r²SCAN predicts that largely disordered HfIr on top of a-HfO₂, with 7 interfacial O atoms per nm² (remark: a learned potential made the glass; this method failed its lab check) has a gate electrode EWF of 3.934 eV. r²SCAN+rVV10 with HSE06 band edges gives hexagonal MoS₂(0001) covered by zinc-blende AlSb(111)B a VBM of AlSb relative to MoS₂ of 1.10 eV and a CBM of AlSb relative to MoS₂ of 1.21 eV.